First-principles data

wurtzite GaN with Li on 4.17% of the cation sites and Ti on 8.33% of the cation sites, stress-free, one quasi-random Ga42Ti4Li2N48 cell by r2SCAN+rVV10 (remark: not checked against measurements) -> piezoelectric coupling coefficient k_t^2 1.9 %
wurtzite GaN co-doped with Zn (12.5% of cation sites) and Sn (12.5% of cation sites), stress-free, Ga₃₆Zn₆Sn₆N₄₈ SQS supercell, one configuration by DFT (PBEsol) (remark: not checked against measurements; the gap is narrow, which makes responses unsure) -> piezoelectric coupling coefficient k_t^2 2.0 %
wurtzite AlN co-doped with Ca (8.33% of cation sites) and V (4.17% of cation sites), stress-free, Al₄₂Ca₄V₂N₄₈ SQS supercell, one configuration by DFT-LDA (remark: the same calculation in r2SCAN+rVV10 missed its lab check) -> piezoelectric coupling coefficient k_t^2 9.6 %
wurtzite AlN co-doped with Mg (16.7% of cation sites) and Ti (16.7% of cation sites), (0001) film, +3% epitaxial strain, one Al₃₂Mg₈Ti₈N₄₈ SQS supercell by DFT-LDA (remark: the same calculation in r2SCAN+rVV10 missed its lab check; functionals disagree widely) -> piezoelectric coupling coefficient k_t^2 45.6 %
wurtzite GaN co-doped with Ca (12.5% of cation sites) and Hf (12.5% of cation sites), stress-free, Ga₃₆Ca₆Hf₆N₄₈ SQS supercell, one configuration by DFT-LDA (remark: not checked against measurements) -> piezoelectric coupling coefficient k_t^2 6.6 %
wurtzite AlN with 16.7% Sc on the cation sublattice, (0001) film, +2% epitaxial strain, one Al₄₀Sc₈N₄₈ SQS supercell by r2SCAN+rVV10 (remark: this method missed its lab check) -> piezoelectric coupling coefficient k_t^2 21.2 %
wurtzite AlN co-doped with Ca (8.33% of cation sites) and Zr (8.33% of cation sites), (0001) film, -2% epitaxial strain, one Al₄₀Ca₄Zr₄N₄₈ SQS supercell by r2SCAN+rVV10 (remark: this method missed its lab check) -> piezoelectric coupling coefficient k_t^2 4.8 %
wurtzite Al0.67Sc0.33N with Ca on 4.17% of the cation sites and O on 4.17% of the anion sites, stress-free, one quasi-random Al30Sc16Ca2N46O2 cell by HSE06 hybrid DFT (remark: the same calculation in r2SCAN+rVV10 missed its lab check) -> piezoelectric coupling coefficient k_t^2 27.1 %
wurtzite AlN co-doped with Mg (16.7% of cation sites) and Zr (16.7% of cation sites), (0001) film, -1% epitaxial strain, one Al₃₂Mg₈Zr₈N₄₈ SQS supercell by DFT-LDA (remark: the same calculation in r2SCAN+rVV10 missed its lab check) -> piezoelectric coupling coefficient k_t^2 15.7 %
wurtzite Al0.67Sc0.33N with Ga on 16.7% of the cation sites, (0001) film at +3% biaxial strain, one quasi-random Al24Sc16Ga8N48 cell by DFT (PBEsol) (remark: the same calculation in r2SCAN+rVV10 missed its lab check) -> piezoelectric coupling coefficient k_t^2 38.8 %
wurtzite GaN with 33.3% Y on the cation sublattice, (0001) film, +2% epitaxial strain, one Ga₃₂Y₁₆N₄₈ SQS supercell by DFT-LDA (remark: not checked against measurements) -> piezoelectric coupling coefficient k_t^2 14.8 %
wurtzite-structure AlN with 12.5% cation-site occupancy by zirconium and 4.17% charge-compensating metal-site vacancies, stress-free, Al₄₀Zr₆N₄₈ SQS supercell, one configuration by DFT-LDA (remark: the same calculation in r2SCAN+rVV10 missed its lab check) -> piezoelectric coupling coefficient k_t^2 16.7 %
wurtzite AlN co-doped with Be (16.7% of cation sites) and Ti (16.7% of cation sites), stress-free, Al₃₂Be₈Ti₈N₄₈ SQS supercell, one configuration by HSE06 hybrid DFT (remark: the same calculation in r2SCAN+rVV10 missed its lab check) -> piezoelectric coupling coefficient k_t^2 14.3 %
wurtzite AlN co-doped with Ca (16.7% of cation sites) and Si (16.7% of cation sites), (0001) film, +1% epitaxial strain, one Al₃₂Ca₈Si₈N₄₈ SQS supercell by DFT (PBEsol) (remark: the same calculation in r2SCAN+rVV10 missed its lab check) -> piezoelectric coupling coefficient k_t^2 6.9 %
wurtzite AlN co-doped with Zn (8.33% of cation sites) and Hf (8.33% of cation sites), (0001) film, +1% epitaxial strain, one Al₄₀Zn₄Hf₄N₄₈ SQS supercell by DFT-LDA (remark: the same calculation in r2SCAN+rVV10 missed its lab check) -> piezoelectric coupling coefficient k_t^2 13.4 %
wurtzite AlN co-doped with Ca (8.33% of cation sites) and Ti (8.33% of cation sites), (0001) film, -2% epitaxial strain, one Al₄₀Ca₄Ti₄N₄₈ SQS supercell by r2SCAN meta-GGA (remark: the same calculation in r2SCAN+rVV10 missed its lab check) -> piezoelectric coupling coefficient k_t^2 4.1 %